[r²SCAN] NiCu3Zn2 (#12): formation energy from the elements = -0.10 eV atom⁻¹
[r²SCAN] TiCrIrAl (F-43m): formation energy from the elements = -0.69 eV atom⁻¹
[r²SCAN] CaRh2Si (#194): formation energy from the elements = -0.86 eV atom⁻¹
[r²SCAN] ZrVIr (#38): formation energy from the elements = -0.67 eV atom⁻¹
[r²SCAN] CeOs2B2 (#70): formation energy from the elements = -0.54 eV atom⁻¹
[r²SCAN] CoNi3Ir2 (#70): formation energy from the elements = 0.02 eV atom⁻¹
[r²SCAN] Sc12ZnAl3 (#123): formation energy from the elements = -0.22 eV atom⁻¹
[r²SCAN+U] MnBO3 (#2): formation energy from the elements = -2.33 eV atom⁻¹
[r²SCAN] Ta2Co2Au (P4/mbm): formation energy from the elements = -0.14 eV atom⁻¹
[r²SCAN+U] Rb2Cu3(SeO3)4 (#2): formation energy from the elements = -1.13 eV atom⁻¹
[r²SCAN] PdCu2Zn2 (#71): formation energy from the elements = -0.20 eV atom⁻¹
[r²SCAN] LiZnGaF6 (#102): formation energy from the elements = -2.89 eV atom⁻¹
[r²SCAN] Pt13Zn3 (#38): formation energy from the elements = -0.26 eV atom⁻¹
[r²SCAN] Zr3Ti2Au3 (P63/mcm): formation energy from the elements = -0.48 eV atom⁻¹
[r²SCAN] indium oxide (In2O3) (#148): formation energy from the elements = -1.76 eV atom⁻¹; vs lab value: In2O3 (Ia-3): formation enthalpy = -930.9 kJ/mol (298 K)
[r²SCAN] CaAuAl2 (#63): formation energy from the elements = -0.62 eV atom⁻¹